DFT results

TiMo4S8Se2 (#8), ultrathin sheet, 1L by HSE06+D3(BJ) → computed electronic band gap 0.2 eV
Sc3Hf5N8 (#166), neutral Sc monovacancy, 32-atom cell, chemical potentials of the pure elements by r2SCAN+SOC (remark: doubtful: it includes the strain energy of another functional's geometry) → energy of formation 3.2 eV